Task: estimate the r2SCAN-D4//ωB97X-D3(BJ) result for the gas-phase dissociative electron attachment e⁻ + InMe3(PMe3) → InMe2(PMe3)⁻ + CH3 (remark: not checked against measurements).
Answer: thermochemical threshold energy at 0 K 1.75 eV

Task: estimate the B2GP-PLYP-D3(BJ)//ωB97X-D3(BJ) result for the gas-phase dissociation RhCl(OH) → RhCl + OH (remark: not checked against measurements).
Answer: bond dissociation energy at 0 K 2.94 eV